CsF₆Pb₂Tl (R3), under biaxial strain of -0.5% in the (0001) plane
functional: PBE
strain normal to the (0001) plane: 0.706 %

half-Heusler HfNiSi, +3% biaxial strain in (001), no Poisson relaxation
functional: SevenNet-0 (machine-learned potential)
energy relative to the unstrained cell: 29.09 meV/atom
mean in-plane stress, positive in tension: 8.917 GPa

Cu2CoSn (Fm-3m), at 8 GPa
functional: r²SCAN
change in volume: -4.933 %

rutile GeO₂ (P4₂/mnm), sheared by +4.5% between the [100] and [001] axes
functional: PBE
energy relative to the unstrained cell: 8.015 meV/atom
shear stress: 5.827 GPa

NiAs-type AsTi
functional: PBE
density of states within about 0.2 eV of the Fermi level: 0.852 states/eV per atom
mean Fermi velocity: 2.592 10⁵ m/s

hexagonal Si₂Ta, +1.5% uniaxial strain parallel to [11̄00]
functional: r²SCAN
density of states within about 0.2 eV of the Fermi level: 0.322 states/eV per atom
energy relative to the unstrained cell: 3.502 meV/atom
uniaxial stress, positive in tension: 5.126 GPa

β-GaNi, with the lattice vectors of NiAl
functional: PBE
magnetic moment: 0.00 μB per atom

CHf₃N₂ (Fmmm)
functional: r²SCAN
lattice constant a: 4.557 Å
lattice constant b: 4.559 Å
lattice constant c: 13.74 Å
density: 13.39 g/cm³
mean distance to the nearest neighbour: 2.264 Å

Fe2Co2PtNi (Amm2)
functional: PET-OMat-S (machine-learned potential)
volume: 12.0 Å³ per atom

TaS2, sheet
functional: r²SCAN
work function: 6.06 eV

O₉Pb₃Ti₂Zr (Pm), uniaxial strain ∥ [010]: -1.5%, transverse dimensions constant
functional: PBE
remark: doubtful
electron effective mass: 0.93 electron masses

AuNaTe₄ (P2/c)
functional: r²SCAN
shortest distance from Te to its first shell of neighbours: 2.670 Å
longest distance from Te to its first shell of neighbours: 2.771 Å